{"formula": "bare MgO(100)", "case": "etch step PF3(g) → F (on 2 Mg) + PF2 (on 2 Mg and 1 O) (PF3 breaking its P-F bond), 1.41 nm² cell", "xc": "r²SCAN+rVV10", "remark": "the saddle covers only a later part of the step; the saddle may be that of another motion; charges from the smooth valence density", "Bader charge of the reacting Mg atom at the transition state [e]": 1.69, "Bader charge of the reacting O atom at the transition state [e]": -1.61, "Bader charge of the reacting P atom at the transition state [e]": 2.32, "Bader charge of the reacting F atom at the transition state [e]": -0.90}
{"formula": "(110) surface of MgF2", "case": "ligand transfer F* + SiCl2(CH3)2 → Cl* + SiFCl(CH3)2, which hands Cl to a top Mg atom (originally bonded to 5 F), 1.58 nm² cell", "xc": "r²SCAN+rVV10", "Bader charge of the reacting Mg atom at the transition state [e]": 1.79, "Bader charge of the reacting F atom at the transition state [e]": -0.89, "Bader charge of the reacting Si atom at the transition state [e]": 2.91, "Bader charge of the reacting Cl atom at the transition state [e]": -0.79}